Calculated properties

r2SCAN+rVV10 run on Li₂BaBi₂ in I4/mmm, No. 139 finished: photon-energy span of the optically clear window above the lowest-lying plasmon mode = 0.00 eV, spectral width of the hyperbolic region = 1.25 eV, chroma in the L*a*b* color space = 26, CIELAB lightness = 53, a* = 15, color coordinate b* = -20
r²SCAN run on Ba₂HgSbO₆ in R3̄, No. 148 finished: photon-energy span of the optically clear window above the lowest-lying plasmon mode = 0.98 eV, spectral width of the hyperbolic region = 0.00 eV, chroma in the L*a*b* color space = 31, CIELAB lightness = 28, a* = 30, color coordinate b* = -9
r2SCAN+rVV10 run on CuIn₂Se₄ in I4̄, No. 82 finished: photon-energy span of the optically clear window above the lowest-lying plasmon mode = 0.00 eV, spectral width of the hyperbolic region = 0.00 eV, chroma in the L*a*b* color space = 14, CIELAB lightness = 53, a* = -3, color coordinate b* = -14
r2SCAN+rVV10 run on CaZnI in P3̄m1, No. 164 finished: photon-energy span of the optically clear window above the lowest-lying plasmon mode = 0.00 eV, spectral width of the hyperbolic region = 1.05 eV, chroma in the L*a*b* color space = 30, CIELAB lightness = 73, a* = -6, color coordinate b* = 29